| compound | symmetry | case | method | Δz of surface Al (positive away from the slab center) [angstrom] | Δz of surface Co (positive away from the slab center) [angstrom] |
|---|---|---|---|---|---|
| (11-20) Fe3Co2Al3 surface | R3m | top layer Fe3Co2Al3, then Fe3Co2Al3 | r2SCAN meta-GGA | 0.13 | -0.06 |